Simulation summary

Compound, Space group, System, Theory, Remark, Result
W, Fm-3m, -, r²SCAN, doubtful: the cell is unstable against strain in DFT, elastic modulus C11 7.73 GPa; elastic modulus C12 445.7 GPa; elastic modulus C44 -210.6 GPa
Al5 Fe1 Re4, P4/mmm, -, PET-OMat-S (machine-learned potential), -, elastic modulus C11 198.4 GPa; elastic modulus C12 236.4 GPa; elastic modulus C13 177.7 GPa; elastic modulus C33 249.6 GPa; elastic modulus C44 138.1 GPa
Cu2 Ni1 Ti1, P4/nmm, -, EAM (force field), doubtful: it relaxed to a cell whose proportions differ from the given one's by over 8%, elastic modulus C11 114.9 GPa; elastic modulus C12 117.7 GPa; elastic modulus C13 96.82 GPa; elastic modulus C33 119.9 GPa; elastic modulus C44 76.84 GPa
Ni, Im-3m, -, PBEsol, doubtful: the cell is unstable against strain in DFT, elastic modulus C11 168.0 GPa; elastic modulus C12 244.7 GPa; elastic modulus C44 172.7 GPa
zincblende PbTe, -, -, PBEsol, doubtful: the cell is unstable against strain in DFT, elastic modulus C11 28.83 GPa; elastic modulus C12 26.94 GPa; elastic modulus C44 -7.20 GPa
Pb1 Pd2 Sn3, Pn-3m, -, PET-OMat-S (machine-learned potential), -, elastic modulus C11 68.10 GPa; elastic modulus C12 59.89 GPa; elastic modulus C44 -1.29 GPa
Hf1 Ti3 Tl1 Zr3, P3m1, -, PET-OMAD-S (machine-learned potential), -, elastic modulus C11 109.2 GPa; elastic modulus C12 115.9 GPa; elastic modulus C13 65.54 GPa; elastic modulus C33 167.4 GPa; elastic modulus C44 26.86 GPa
Be1 Ge2 P4 Sn1, I-4, -, PET-OMAD-S (machine-learned potential), -, elastic modulus C11 74.67 GPa; elastic modulus C12 69.24 GPa; elastic modulus C13 53.39 GPa; elastic modulus C33 46.89 GPa; elastic modulus C44 4.36 GPa
LaAu2Cd2, I4/mmm, on the lattice of LaAu2Zn2, MACE-MPA-0 (machine-learned potential), -, elastic modulus C11 128.1 GPa; elastic modulus C12 140.4 GPa; elastic modulus C13 141.2 GPa; elastic modulus C33 202.8 GPa; elastic modulus C44 31.12 GPa
K3 Se1 Ta1 Te3, R3m, -, PBEsol, -, elastic modulus C11 19.64 GPa; elastic modulus C12 11.44 GPa; elastic modulus C13 9.99 GPa; elastic modulus C33 27.31 GPa; elastic modulus C44 6.15 GPa
Ni1 Pd2 Si2, P3m1, -, PET-OMat-S (machine-learned potential), -, elastic modulus C11 128.2 GPa; elastic modulus C12 130.3 GPa; elastic modulus C13 109.4 GPa; elastic modulus C33 211.2 GPa; elastic modulus C44 50.92 GPa
Co1 Ir3 Mn4, I4/mmm, -, PBEsol, -, elastic modulus C11 413.0 GPa; elastic modulus C12 90.32 GPa; elastic modulus C13 208.9 GPa; elastic modulus C33 304.7 GPa; elastic modulus C44 155.3 GPa; VRH Poisson's ratio 0.322